DFT results

amorphous InGaZnO4 of low density (4.75 g/cm³), In atom (bonded to 6 O; 3.47 Å from the defect) at interstitial H (charge -1; as H on metal; nearest metals Ga at 1.7 Å, Zn at 1.8 Å, Ga at 3.1 Å, In at 3.4 Å and In at 3.5 Å)
functional: HSE06 on r²SCAN geometries
remark: such values missed their lab check, which had only other elements; a learned potential made the glass; usually not the lowest form at this charge
indium-115 quadrupolar coupling C_Q: -229 MHz